ordered In0.5Sc0.5N (#156) by WC -> electron effective mass 0.20 m_0
β-Ge3N4 (#176), +0.75% uniaxial strain along [1-100] by DFT (PBEsol) -> electron effective mass 0.25 m_0
lead aluminum hafnium oxide (PbAl2HfO6) (#44), -1% biaxial strain in the (010) plane by DFT (PBE) -> electron effective mass 1.12 m_0
titanium tin oxide (Ti3SnO8) (#12), -1.2% biaxial strain in the (001) plane by DFT (LDA) -> electron effective mass 0.73 m_0
GeSc2Se4 (#119) by DFT (PBEsol) -> electron effective mass 0.41 m_0
Ga2GeSiO7 (#8) by DFT (LDA) -> electron effective mass 0.32 m_0
sodium lanthanum tin oxide (NaLaSn2O6) (#225), at 5 GPa by DFT (r2SCAN) -> electron effective mass 0.26 m_0
yttrium hafnium zirconium oxide (Y2HfZrO7) (#8) by LAK -> electron effective mass 0.49 m_0